DFT (r2SCAN) run on CaHfN2O8 [P-3] finished: volume = 10.8 Å³/atom